First-principles data

crystal & space group & system & method & remark & result & experiment \\
\hline
Nb4AsP3 & C2 & -1.2% uniaxial strain along [010] & PBE & - & longest P–neighbour distance in the first coordination sphere 2.579 Å; mean transverse normal strain 0.308 % & - \\
Al2ScInN4 & P2/m & +1.6% uniaxial strain along [001] & SCAN & doubtful & hole effective mass (harmonic mean over directions) 0.680 m_0 & - \\
Pb3ZrTi2O9 & Cmmm & - & PBEsol & - & CBM effective mass 0.68 m_0 & - \\
cubic BaSnO3 & Pm-3m & - & LDA & - & CBM effective mass 0.15 m_0 & BaSnO3 (cubic perovskite, Pm-3m): electron mass = 0.19 m_e (film, 1.6e+19 carriers per cm³, n-type, at or below this carrier density) \\
LiIn3 & P63/mmc & - & PBE & - & ΔEf -0.14 eV per atom & - \\
Ta2NbN3 & P-62m & at 8 GPa & PBEsol & - & lattice constant a 5.140 Å; cell parameter along the c axis 2.871 Å; ρ 12.56 g/cm^3; mean nearest-neighbor separation 2.067 Å; shortest Ta nearest-neighbour distance 2.133 Å; longest Ta–neighbour distance in the first coordination sphere 2.133 Å & - \\
Sb2S2Te & I4/mmm & at 2 GPa & PBE & - & mean atomic volume 24.9 A^3/atom & - \\
SnSi5C6 & P3m1 & -3.6% biaxial strain in the (10-10) plane & r2SCAN & - & calculated smallest direct gap 2.646 eV & - \\